Calculations on GaAl2P2Sb (space group I-4m2) (-3.6% uniaxial strain along [001], other dimensions held) with rSCAN yield a total energy per atom referenced to zero strain of 11.20 meV per atom and a uniaxial stress σ (positive in tension) of -4.363 GPa.

Calculations on CuAu2Mo (space group P4/mmm) with mBEEF yield an average volume per atom of 15 Å³ per atom.